Simulation summary

crystal & system & method & remark & result \\
\hline
Zr incorporated at one Si lattice site in the surface plane of CoSi$_{2}$(110) with mixed Co–Si termination & - & rev-vdW-DF2 & this method missed its lab check on pure metals & substitution energy (Zr taken from solid Zr, Si returned to solid Si) -0.24 eV; segregation energy (from the like site 3.8 Å deep, negative if this site is favored) -0.64 eV \\
substitutional Sc on one Si site 5.3 Å below the Si-terminated ZrSi$_{2}$(021) surface & c < a < b setting & BEEF-vdW on rescaled rev-vdW-DF2 geometries & the same calculation in rev-vdW-DF2 missed its lab check on pure metals & substitution energy (Sc taken from solid Sc, Si returned to solid Si) 1.49 eV \\
substitutional Rh at the Ti site 4.6 Å below the Si/Ti-terminated C54-TiSi$_{2}$(131) surface & a < b < c setting & RPBE on rescaled rev-vdW-DF2 geometries & the same calculation in rev-vdW-DF2 missed its lab check on pure metals & substitution energy (Rh taken from solid Rh, Ti returned to solid Ti) 0.28 eV \\
substitutional Nb on one Si site 1.9 Å below the Si-terminated NbSi$_{2}$(10$\bar{1}$2) surface & - & rev-vdW-DF2 & this method missed its lab check on pure metals & substitution energy (Nb taken from solid Nb, Si returned to solid Si) 1.66 eV; segregation energy (from the like site 4.1 Å deep, negative if this site is favored) -0.20 eV \\
single Zn-for-Ru substitution in the uppermost atomic plane of Ru(10$\bar{1}$1) & - & r2SCAN+rVV10 on rescaled rev-vdW-DF2 geometries & the same calculation in rev-vdW-DF2 missed its lab check on pure metals & substitution energy (Zn taken from solid Zn, Ru returned to solid Ru) -0.96 eV; segregation energy (from the like site 4.4 Å deep, negative if this site is favored) -1.39 eV \\
Rh in place of one Si atom 5.0 Å below the Si/Ti-terminated TiSi(210) surface & axes b < c < a & rev-vdW-DF2 & this method missed its lab check on pure metals & substitution energy (Rh taken from solid Rh, Si returned to solid Si) 0.95 eV \\
Ni in place of one N atom 2.4 Å below the N-terminated ε-TaN(10-11) surface & - & BEEF-vdW on rescaled rev-vdW-DF2 geometries & the same calculation in rev-vdW-DF2 missed its lab check on pure metals & substitution energy (Ni taken from ferromagnetic solid Ni, N returned to gaseous NH3 minus 3/2 H2) 4.61 eV; segregation energy (from the like site 4.8 Å deep, negative if this site is favored) -0.75 eV \\
Rh substituting for one Ti atom 0.2 Å below the (100) surface of TiN & - & RPBE on rescaled rev-vdW-DF2 geometries & the same calculation in rev-vdW-DF2 missed its lab check on pure metals & substitution energy (Rh taken from solid Rh, Ti returned to solid Ti) 4.38 eV; segregation energy (from the like site 4.2 Å deep, negative if this site is favored) -1.10 eV \\
NiSi(010) slab with one S atom substituted at the Ni site 5.0 Å below its Ni/Si-terminated surface & shortest axis b, longest axis c & RPBE on rescaled rev-vdW-DF2 geometries & the same calculation in rev-vdW-DF2 missed its lab check on pure metals & substitution energy (S taken from gaseous H2S minus H2, Ni returned to ferromagnetic solid Ni) 3.62 eV \\
Ga atom occupying an Ti site in amorphous Ti$_{35}$Al$_{15}$N$_{50}$ & mean of the per-site values & r2SCAN meta-GGA & not checked against measurements; a learned potential made the glass & substitution energy (against bulk Ga and bulk Ti) 2.86 eV \\
Si-terminated tetragonal WSi$_{2}$(112) surface with one Si atom at 2.5 Å depth replaced by Pd & - & rev-vdW-DF2 & this method missed its lab check on pure metals & substitution energy (Pd taken from solid Pd, Si returned to solid Si) 1.56 eV; segregation energy (from the like site 4.4 Å deep, negative if this site is favored) -0.37 eV \\